{"formula": "TiCl4 adsorbed on bare Rh(111)", "case": "coverage 1.01 per nm², intact", "xc": "vdW-DF2", "shortest bond from adsorbate Ti to surface Rh [angstrom]": 2.20}